{"compound": "In4S5Se(100)", "space_group": "C2, monoclinic", "system": "9.7 Å film", "method": "DFT-PBE", "ionization energy [eV]": 5.99}
{"compound": "anatase-type ZrO2", "space_group": "I41/amd", "system": "(001) surface, 5.4 Å film", "method": "DFT-PBE", "ionization energy [eV]": 5.89}
{"compound": "NbReS4", "system": "Ta(Nb) center in a sheet, 25% Ta", "method": "SCAN", "ionization energy [eV]": 5.97}
{"compound": "SnGeSi", "space_group": "C2/m", "system": "(001) surface, 10.6 Å film, hydrogen-capped", "method": "PBE+D3(BJ)", "ionization energy [eV]": 4.67}
{"compound": "CuInTe2", "space_group": "I-42d", "system": "(110) surface, 4.5 Å film", "method": "DFT-PBE", "ionization energy [eV]": 4.81}
{"compound": "AgSbBr4", "space_group": "P2/m", "system": "sheet, 1 layer", "method": "DFT (LDA)", "ionization energy [eV]": 6.21}
{"compound": "Si2GeSn", "space_group": "P3m1", "system": "(11-20) surface, 4.0 Å film, hydrogen-capped", "method": "DFT-r2SCAN", "ionization energy [eV]": 5.58}
{"compound": "AlBIn2N4(100)", "space_group": "I-4, tetragonal", "system": "11.4 Å film", "method": "revPBE+D3(BJ)", "ionization energy [eV]": 4.89}